r2SCAN meta-GGA gives the (10-14) surface of Sr2ZrSn(BO3)4 (R-3) an ionization energy of 7.43 eV.

r2SCAN meta-GGA gives a (221) slab of A15 V$_{3}$Sb a γ$_{surf}$ of 2.31 J m-2.